Compound; Symmetry; System; measured; Method; Calculated energy gap [eV]
CdS (cadmium(II) sulfide); R3m, rhombohedral; (11-20) facet, 8.2 Å film; bulk CdS (wurtzite, P63mc): band gap = 2.42 eV (at Γ); N12-SX; 2.89
Pd6Ge2As; P-62m; (10-10) surface, 11.9 Å film; -; HSE03; 0.00